Computed values

When a neutral Pt antisite on the Ge site (site 3 of 3) in Ca2Pt3AlGe4 (space group P-4m2) (30-atom simulation cell) is calculated with PBEsol, the DOS near EF (about ±0.4 eV) is 0.441 states/eV per atom. We ran HISS on Fe3Co4 (space group R-3m) and found that its DOS near EF (about ±0.4 eV) is 0.187 states/eV per atom, its spin polarization around the Fermi energy is -5.50 % and its maximum local spin moment is 3.324 Bohr magnetons.